Computed values

Q: What does TASK give for an O vacancy with 2 N in place of 2 O beside it near the interface of Al2SiO5 on GaN(0001) (amorphous Al2SiO5 on GaN(0001) (Ga face), interface no. 1, 0.8 Å from the interface into the Al2SiO5) (remark: one site in one model; shallow levels aren't counted; involves a charge at which two N have bonded as N2 or its anion; the defect moves or rebonds away from this site; includes a wider rearrangement of the stack; its depth differs with its charge)?
A: The thermodynamically stable charge state for E_F at the GaN valence band maximum is 4 e and the q(E_F = E_CBM), GaN is -2 e.

Task: estimate the DFT (r2SCAN) result for interstitial H near the HfO2/GaN(0001) interface (site in GaN, distance to interface 1 = 2.5 Å, GaN(0001) of Ga polarity next to HfO2, q = +1: bound to 1 N, q = -1: bound to 3 Ga) (remark: one site in one model; shallow levels aren't counted).
Answer: thermodynamically stable charge state for E_F at the GaN valence band maximum 1 e and q(E_F = E_CBM), GaN -1 e

Task: estimate the TASK result for N vacancy close to the GaN(1-100)/SiO2 interface (in GaN, 3.3 Å from interface 1, bonded to 4 Ga atoms) (remark: one site in one model; shallow levels aren't counted).
Answer: thermodynamically stable charge state for E_F at the GaN valence band maximum 3 e and q(E_F = E_CBM), GaN -1 e

Task: estimate the HISS result for C on Ga's site with added H near the interface of Al2O3 on GaN(0001) (1.3 Å deep in GaN, interface 1, Ga-face (0001) GaN/Al2O3) (remark: one site in one model; shallow levels aren't counted; the passivant doesn't stay bonded at the defect; includes a wider rearrangement of the stack; its depth differs with its charge).
Answer: thermodynamically stable charge state for E_F at the GaN valence band maximum 2 e and q(E_F = E_CBM), GaN -2 e